According to PBEsol, zinc-blende cadmium monosulfide (F-43m) (remark: doubtful) has a static dielectric constant of 9.9. As measured, CdS (P63mc) has a static permittivity of 9.5 (single crystal, surface-wave substrate).

At the HSE06 level, AuGaTe2 (I-42d) shows a volume of 30.0 Å³ per atom.

According to HSE06, InCr2 (I4/mmm) has a density of states within about 0.2 eV of the Fermi level of 0.461 states/eV per atom, a mean Fermi velocity of 5.294 10⁵ m/s, a shear modulus (Hill average) of 111.9 GPa, a Young's modulus (Hill average) of 277.6 GPa, an elastic constant C11 of 349.7 GPa and an elastic constant C12 of 100.8 GPa.

According to PBEsol, V3NbLu4Si4 (I-42m) has a formation energy of -0.62 eV per atom.

At the r2SCAN+rVV10 level, Pt3Ni2Co4 (C2/m) shows a net magnetic moment of 1.10 μB per atom.

At the HSE06 level, SnAg2ZnTe4 (I-42m) shows a formation energy of -0.32 eV per atom.

According to DD-r2SCANH, Ca2SiGeO6 (Fm-3m) has a theoretical band gap of 5.57 eV.

According to r²SCAN, Ga2Ag2PtPd3 (I4mm) has a formation energy of -0.46 eV per atom.

At the DD-RSH-CAM level, CaMgS2 (Cmcm) shows a theoretical smallest direct gap of 4.607 eV.

According to r²SCAN, FeNb5 (P4/mmm) (+0.8% biaxial strain in the (001) plane) has a strain normal to the (001) plane of -0.819 %.

According to PET-OMAD-S (machine-learned potential), Sn2Ni2ScLa (P-3m1) (at 1 GPa) has a volume of 20.1 Å³ per atom.

At the BLYP level, scandium dioxide (C2/m) (+1.5% uniaxial strain along [100]) (remark: without LO-TO splitting) shows a highest zone-center phonon frequency of 834 cm⁻¹.

According to PBEsol, NiPtBaAs2 (I-4m2) (remark: without LO-TO splitting) has a highest zone-center phonon frequency of 228 cm⁻¹.

According to PBEsol, Ca4SrO5 (C2/m) (+1.6% biaxial strain in the (001) plane, other dimensions held) has a mean in-plane stress, positive in tension of 3.921 GPa.

According to r2SCAN+D3(BJ), TiZrHfTe6 (P3m1) has a formation energy of -0.95 eV per atom.

At the rVV10 level, Sb2Se2Te (R3m) (-2% uniaxial strain along [0001]) shows a lowest optical phonon at the zone centre (negative if imaginary) of 45.55 cm⁻¹.